Calculated properties

O$_2$* on Ir(211) at an acac precoverage of 1.6 nm⁻², 1.82 nm² cell, acac: acetylacetonate by rev-vdW-DF2 (remark: an adsorbed state may be short-lived; only a state on top of the layer, and a chemisorbed one may have been missed; the layer has a lower arrangement that the search missed; the search may have missed a lower arrangement of the layer) → O-O bond length of the adsorbed species 1.24 angstrom